Calculated properties

With transition-state theory with Eckart tunneling on PBE0-D3(BJ)//ωB97X-D3(BJ), we obtain for the metathesis reaction SiHCl$_{3}$ + BCl$_{3}$ → SiCl$_{4}$ + BHCl$_{2}$ in the gas phase (remark: not checked against measurements) a log10 of the high-pressure-limit rate constant (cm³ molecule⁻¹ s⁻¹) at 100 °C of -29.1, a log10 of the high-pressure-limit rate constant (cm³ molecule⁻¹ s⁻¹) at 200 °C of -26.1, a log10 of the high-pressure-limit rate constant (cm³ molecule⁻¹ s⁻¹) at 300 °C of -24.0 and a log10 of the high-pressure-limit rate constant (cm³ molecule⁻¹ s⁻¹) at 400 °C of -22.6.
With r²SCAN+rVV10, we obtain for vanadium on Pt's site in free-standing monolayer 1T-PtSe2 (remark: a lower bound, as the guest's own compounds aren't counted; not checked against measurements) a formation energy at q = 0 under platinum-rich conditions with body-centered cubic vanadium as the V source of -0.69 eV and a formation energy at q = 0 under selenium-rich conditions with body-centered cubic vanadium as the V source of -1.76 eV.
With r²SCAN on r²SCAN+rVV10 geometries, we obtain for the reaction Si-O + HF → Si-F + H-O of one molecule with one Si-O bond in Si$_{27}$C$_{18}$O$_{45}$H$_{54}$ supercell representing low-k OSG (SiCOH) with 2 terminal methyls per 3 Si (attack on Si bonded to 4 O, cleaving one typical 1.61 Å bond to O that bridges 2 Si at 145°) (remark: the same calculation in r2SCAN+rVV10 missed its lab check on reaction energies; the glass is a bond-switching model) an overall reaction energy from the free gas molecule and guest-free glass to the product (negative if downhill) of -0.29 eV.
With r²SCAN+rVV10, we obtain for substitutional Ce on the W site (Ce$_\text{W}$) in 2H-WS$_{2}$ (remark: this charge state isn't settled) a Bader charge on Ce for defect charge state q = 0 of 1.63 e.
Calculations on a single selenium atom adsorbed on a suspended InSe monolayer with rev-vdW-DF2 (remark: the same atoms are lower as another defect; not checked against measurements) yield a formation energy in the neutral charge state (μ_Se from bulk Se) of 1.24 eV, a formation energy of the neutral defect under In-rich conditions of 2.13 eV and a formation energy of the neutral defect under Se-rich conditions of 1.24 eV.
Calculations on a surface Hf atom (bonded to 5 F and 3 O; 2.0 Å below the adsorbate-free surface's top heavy atom) beside intact adsorbed acetylacetone (enol) on fluorinated monoclinic HfO2(-111), with 18.3 F per nm² (coverage 0.76 per nm²) with HSE06 ΔSCF on r²SCAN+rVV10 geometries (remark: its lab check passed, but had no case like this; the surface is metastable, as it has a lower form; its calibration, in a metal, may not carry over; a bond of the surface opens; less sure for a transition metal in a compound) yield a binding energy E$_{b}$ of the hafnium 4f7/2 level with respect to the vacuum level of the surface without adsorbates (calibrated to one measured line) of 24.85 eV.
Calculations on the F_O defect in a-In-Ga-Zn-O with a cation ratio of In:Ga:Zn = 10:1:1 (site mean) with HSE06 (relaxed in HSE06) (remark: a learned potential made the glass; not checked against measurements; the sites that gave a value needn't be typical) yield an energy change on filling the oxygen vacancy from ½F$_{2}$ (charge 0 before and +1 after, Fermi level at the conduction band edge, negative if favourable) of -4.60 eV.
Calculations on O-vacancy defect near the interface of an amorphous HfO$_{2}$ film on amorphous InGaZnO$_{4}$ (4-coordinated site (all Hf) in a-HfO$_{2}$, 3.3 Å away from interface 2, E$_{F}$ at the top of the a-InGaZnO$_{4}$ valence band, μ set by molecular O$_{2}$) with HISS (remark: one site in one model; a lower structure may be missing; not checked against measurements) yield a defect formation energy in charge state +2 of -3.33 eV.
Calculations on a Zn atom (bonded to 4 O at 1.87 to 2.05 Å) in amorphous GaZnO_x (Ga/Zn = 1/2) (no defects, quench #1) with r²SCAN with semicore states (remark: such values missed their lab check; a learned potential made the glass) yield an electric quadrupole interaction constant C_Q(⁶⁷Zn) of -23.7 MHz.
With PBE0-D3(BJ)//ωB97X-D3(BJ), we obtain for the gas-phase dissociative electron attachment e⁻ + WO2(NMe2)2 → WO2(NMe2) + NMe2⁻ (remark: not checked against measurements) a 0 K thermochemical limit for the reaction of 3.38 eV.
Calculations on gaseous PEt (name: ethylphosphorus) with PBE0-D3(BJ)//ωB97X-D3(BJ) (remark: not checked against measurements) yield a vertical IE of 8.93 eV, an IE_ad of 8.05 eV, a vertical electron affinity EA_v of 0.61 eV, an adiabatic electron affinity EA_ad of 0.69 eV and an anion VDE of 0.68 eV.
With r²SCAN+rVV10, we obtain for the reaction H* + H* → H2(g) (recombinative desorption) at two neighbouring top atoms (C-H and C-H) on H-covered diamond(111) (periodic cell with a 0.88 nm² cross section) (remark: its k-points omit Γ, so the gap may be too wide) a lowest unoccupied eigenvalue of the final-state slab (E$_{vac}$ = 0, any gas-phase product removed) of -1.90 eV.